Calculated properties

formula, case, method, remark, result
"p(2×2)-O/Ir(111) (0.25 ML, fcc hollow)", "Br atom (in Br3Ti; bonded to Ti, and to Ir of the surface; one of 2 alike) of reacted TiBr4 (split into Br3Ti (on Ir and O) and Br (on Ir)), adsorbed at a surface density of 0.98 × 10¹⁴ per cm²", r2SCAN ΔSCF on r2SCAN+rVV10 geometries, "its lab check passed, but had no case like this; other products may be lower", BE(Br 3d5/2) relative to the Fermi edge with single-line experimental calibration 68.14 eV
clean α-Al2O3(0001) slab, "Br atom (bonded to Ti, and to Al of the surface; Br-Ti 2.77 Å, Br-surface Al 2.39 Å; one of 2 alike) of intact adsorbed TiBr4, adsorbed at a surface density of 0.73 × 10¹⁴ per cm²", PBEsol ΔSCF on r2SCAN+rVV10 geometries, "its lab check passed, but had no case like this; partly dissociated, with a bond stretched by over 18%", "Br 3d5/2 binding energy (referenced to the vacuum level of the adsorbate-free surface, calibrated to one measured line) 74.38 eV"
clean amorphous HfO2 surface, "Br atom (bonded to Hf of the surface) of reacted HBr (split into Br (on Hf) and H (on O)), adsorbed at a surface density of 0.84 × 10¹⁴ per cm²", HSE06 ΔSCF on r2SCAN+rVV10 geometries, "its lab check passed, but had no case like this; one small patch, and a learned potential made the glass; other products may be lower", "Br 3d5/2 binding energy (referenced to the vacuum level of the adsorbate-free surface, calibrated to one measured line) 73.89 eV"